Formula, Space group, System, Method, Result
Y(OH)F₂·H₂O, "P2₁/c, No. 14", -, r2SCAN+rVV10, volume 9 Å³/atom
CsEuCl₃ (cesium europium chloride), "Pnma, No. 62", -, r2SCAN+rVV10, shear modulus 9 GPa; Young's modulus 24 GPa
Tb₂AuCd intermetallic, "P4/mmm, No. 123", -, r²SCAN, energy of formation -0.7 eV/atom
LiGaGe (lithium gallium germanide), "P6₃mc, No. 186", -, HSE, calculated band gap 0.1 eV
ThTaON₂, "Pnma, No. 62", -, r²SCAN, density 11.59 g/cm³; energy above competing phases 243 meV/atom; cohesive energy 7.41 eV/atom; states at Fermi level 0.38 per eV per atom
KWF₇ (potassium tungsten fluoride), "Cmcm, No. 63", -, r²SCAN, net moment 0.0 μB/atom
ZnVCl₄ (zinc vanadium chloride), "Pmc2₁, No. 26", -, r2SCAN linear response, magnon bandwidth by linear response 108 meV; Curie-Weiss temperature by linear response -431 K; magnon speed by linear response 42.4 km/s
TiFe₂As (titanium iron arsenide), "I4/mmm, No. 139", -, GGA-PBE, density 7.94 g/cm³; cohesive energy 4.86 eV/atom; states at Fermi level 0.34 per eV per atom
Hf₄Ta₂O₁₃ (hafnium tantalum oxide), "Ima2, No. 46", start: r²SCAN, G0W0@r2SCAN, least direct gap by G0W0 from r2SCAN 4.64 eV; excess of the least direct gap over the band gap by G0W0 from r2SCAN 0.02 eV
AlCrO₃ (aluminum chromium oxide), "R-3, No. 148", "double counting: following, kelvin: 600", PBEsol+DMFT at 600 K, "magnetic ions' share of the states at the poorer edge of the gap by DMFT, taken as 0 if there is no gap or a wide band sets it 74 %"
KCaSb (potassium calcium antimonide), "P4/nmm, No. 129", -, GGA-PBE, density 2.81 g/cm³; energy above competing phases -70 meV/atom; cohesive energy 2.63 eV/atom
FeSc(BO₃)₂, "R-3, No. 148", -, GGA-PBE, largest atomic moment 3.86 μB; magnetisation 0.00 T; lead of parallel spins over the best other order -17 meV per magnetic atom